DFT results

## tetragonal intermetallic Sr$_{2}$CaRh$_{4}$Sn$_{3}$ in P-4m2, tetragonal
r2SCAN results
reflectance at a wavelength of 450 nm: 49 %
reflectance at a wavelength of 550 nm: 50 %
reflectance at a wavelength of 633 nm: 51 %
reflectance at a wavelength of 650 nm: 51 %

## SrLaCuRuO6 in Pc, 99Ru Mössbauer spectrum
r2SCAN results
isomeric shift of ruthenium referred to Ru metal: 0.02 mm/s
e²qQ for Ru: 0.33 mm/s
V$_{zz}$ at the Ru nucleus: 4.30 ×10²¹ V/m²
quadrupole asymmetry parameter for ruthenium: 0.15

## tetragonal manganese iron tin nitride (Mn$_{6}$FeSnN$_{2}$) in P4/mmm, tetragonal
r2SCAN results
reflectance at a wavelength of 450 nm: 46 %
reflectance at a wavelength of 550 nm: 47 %
reflectance at a wavelength of 633 nm: 50 %
reflectance at a wavelength of 650 nm: 50 %

## tetragonal intermetallic VIrAl$_{2}$ in P4/mmm, tetragonal
r2SCAN results
400–700 nm absorption cross section per volume of a sphere in water in the small-particle limit: 13 μm²/μm³
700–1350 nm absorption cross section per volume of a sphere in water in the small-particle limit: 2.8 μm²/μm³

## monoclinic intermetallic Pt$_{2}$InGa in P2$_{1}$/m, monoclinic
r2SCAN results
average Bader charge of Pt: -0.85 e
average Bader charge of In: 0.88 e
average Bader charge of Ga: 0.82 e

## cubic intermetallic La$_{4}$Pd$_{12}$Ag in Im-3m, cubic
r2SCAN results
remark: metallic, and in good metals electrons carry most of the heat
K/G: 4.62
longitudinal sound velocity v$_{L}$: 3.89 km/s
transverse acoustic velocity: 1.59 km/s
v$_{m}$: 1.80 km/s
Debye temperature: 201 K
minimum lattice thermal conductivity: 0.55 W m-1 K-1

## LaRuRh2Ga4 in R-3m
r2SCAN results
lightness (L*): 74
CIELAB a*: -2
CIELAB yellow-blue coordinate b*: 1
chroma (C*$_{ab}$): 2

## hexagonal PaHSe in P-6m2, hexagonal
HSE06 results
computed band gap: 0.00 eV

## triclinic MnMoO$_{3}$(SeO$_{3}$)·H$_{2}$O in P-1, triclinic
r2SCAN+U results
elastic tensor component C$_{45}$: -13.3 GPa
elastic tensor component C$_{46}$: 1.0 GPa
elastic tensor component C$_{56}$: -0.3 GPa

## tetragonal intermetallic HfNb$_{4}$Mo$_{5}$ in P4/mmm, tetragonal
r2SCAN results
Fermi-level density of states: 0.79 per eV per atom

## KLi2AgI4 in I-42m
r2SCAN+rVV10 results
volume per atom: 33.9 A^3/atom

## monoclinic intermetallic MgPdZn$_{6}$ in C2/m, monoclinic
r2SCAN results
enthalpy of formation: -0.16 eV per atom